| Compound | Symmetry | System | Theory | Remark | Formation enthalpy [eV] |
|---|---|---|---|---|---|
| BiSbSeTe2 | P1, no. 1 | neutral vacancy on the antimony sublattice (V_{Sb}) (next to 4 Se and 2 Te), 30-atom supercell, elemental reference states | PBE+D3(BJ) | - | 1.79 |
| Ni3Fe | I4/mmm, no. 139 | neutral vacancy on the nickel sublattice (V_{Ni}) (site 2 of 2), 32-site supercell, μ_Ni at the Ni-rich limit | LAK | doubtful: it includes the strain energy of another functional's geometry | 1.40 |